First-principles data

crystal  case  functional  remark  mean Mo-N bond length between added atoms and the substrate [Å]  mean Mo-Ta bond length between added atoms and the substrate [Å]
TaN-capped bcc Mo(110), thin cap generated by melt-quench  areal atomic density of layer 45 nm⁻², 2 samples averaged, 112 Å² periodic surface cell  r2SCAN  a learned potential made the layer  2.13  3.02